Calculated properties

compound & symmetry & case & functional & remark & result & lab value \\
\hline
monoclinic Ru₃Co₃Ni₂Al₄ intermetallic & P2/m, monoclinic & (100) surface, 12.1 Å slab & HSE & - & average DOS within approximately ±0.2 eV of the Fermi level 0.325 states/eV per atom; spin polarisation near the Fermi level -6.98 %; maximum local spin moment 1.781 Bohr magnetons & - \\
Cd3Hg2Se2Te3 & Cm & (010) surface, 9.0 Å film & r²SCAN & - & ionisation energy 5.56 eV & - \\
monoclinic ZrSnS₃Se & C2/m, monoclinic & - & r²SCAN & - & unit-cell parameter a 12.89 Å; b 7.511 Å; unit cell dimension c 7.384 Å & - \\
SnSSe & R3m & - & r²SCAN & - & unit-cell parameter a 7.567 Å; unit cell dimension c 18.48 Å & - \\
monoclinic FeCoNi₃Pt₃ intermetallic & C2/m, monoclinic & - & HSE & - & bulk modulus B 182 GPa & - \\
tetragonal ordered Zr₀.₅Ti₀.₅N & P4mm, tetragonal & substitutional Mo on the Zr site (Mo_{Zr}) (site 4 of 4), with 12.5% molybdenum & HSE & - & average DOS within approximately ±0.4 eV of the Fermi level 0.314 states/eV per atom & - \\
tetragonal Zr₄TiZn intermetallic & P4/mmm, tetragonal & (101) surface, 9.0 Å slab & GGA-PBEsol & - & surface energy 1.96 J/m2 & - \\
rhombohedral LaMnAl₃ intermetallic & R3̄m, rhombohedral & - & r2SCAN+rVV10 & - & average DOS within approximately ±0.4 eV of the Fermi level 0.324 states/eV per atom & - \\
rhombohedral Mn₂Bi₃ intermetallic & R3̄c, rhombohedral & (101̄1) surface, 8.5 Å slab & r²SCAN & - & calculated band gap 0.00 eV & - \\
trigonal scandium aluminum silicide (ScAl₂Si₂) & P3̄m1, trigonal & (0001) surface, 18.5 Å slab & MS2 & - & calculated band gap 0.00 eV & - \\
hexagonal zinc telluride (ZnTe) & P6₄22, hexagonal & substitutional Co on the Zn site (Co_{Zn}), substituted fraction x = 1/12 & HSE & - & calculated largest eigenvalue gap in the neighborhood of the Fermi level 1.346 eV; calculated HOMO-LUMO gap 1.346 eV; total spin magnetic moment of the cell 3 Bohr magnetons; maximum local spin moment 2.573 Bohr magnetons & undoped ZnTe (zincblende, F-43m): band gap 2.28 eV (300 K) \\
hexagonal LaAu₅ intermetallic & P6/mmm, hexagonal & substitutional Zn on the Au site (Zn_{Au}) (6-fold site), with 6.67% zinc & HSE & - & average DOS within approximately ±0.4 eV of the Fermi level 0.467 states/eV per atom & - \\
orthorhombic Nb₈Fe intermetallic & Fmmm, orthorhombic & - & r2SCAN+rVV10 & - & average DOS within approximately ±0.2 eV of the Fermi level 0.968 states/eV per atom & - \\
Rh3In4 & R-3m & neutral In vacancy (7-fold site), 28-atom cell & r²SCAN & - & average outward movement of the atoms coordinating the defect site 0.030 Å; greatest distance moved by any host atom 0.144 Å & - \\
Ti6Sn2O & Fm-3m & (111) surface, 4.8 Å film & BEEF-vdW & doubtful: it includes the strain energy of another functional's geometry & surface energy 1.66 J/m2 & - \\
rhombohedral Fe₄Ni intermetallic & R3̄m, rhombohedral & - & DFT-LDA & - & average DOS within approximately ±0.2 eV of the Fermi level 1.204 states/eV per atom; spin polarisation near the Fermi level -64.66 %; maximum local spin moment 2.550 Bohr magnetons & - \\
monoclinic magnesium zirconium oxide (Mg₂ZrO₄) & C2/m, monoclinic & neutral O vacancy (V_{O}) (next to 2 Mg and 2 Zr), 42-atom cell, chemical potentials of the pure elements & GGA-PBEsol & - & defect formation enthalpy ΔHf 6.33 eV & - \\
orthorhombic CaAg₂Sn intermetallic & Pmmn, orthorhombic & (001) surface, 10.6 Å slab & HISS & - & vacuum work function 3.28 eV & - \\
rhombohedral magnesium chromium fluoride (MgCrF₆) & R3̄, rhombohedral & - & r²SCAN & - & maximum local spin moment 1.728 Bohr magnetons & - \\
monoclinic HfVS₂Te₂ & P2/m, monoclinic & sheet, 2L & rev-vdW-DF2 & - & vacuum work function 5.26 eV & - \\
orthorhombic sodium lithium telluride (NaLiTe) & Pnma, orthorhombic & (010) surface, 11.4 Å slab & HSE & - & mean nearest-neighbor separation 2.846 Å; height difference between the highest and lowest nuclei in the film 9.240 Å; minimum interatomic distance 2.698 Å & - \\
orthorhombic Au₃Ag₂In intermetallic & Pmmn, orthorhombic & neutral Au antisite on the Ag site (Au_{Ag}), 24 atoms per supercell & r²SCAN & - & average outward movement of the atoms coordinating the defect site 0.005 Å; greatest distance moved by any host atom 0.045 Å & - \\
Sc3Se2S2 & C2/m & (001) surface, 6.4 Å film & r²SCAN & - & vacuum work function 4.23 eV & - \\
trigonal Sc₃RuCoGa₄ intermetallic & P3, trigonal & neutral Co self-interstitial (Coᵢ), 27-atom cell, chemical potentials of the pure elements & r2SCAN+rVV10 & - & defect formation enthalpy ΔHf 1.99 eV & - \\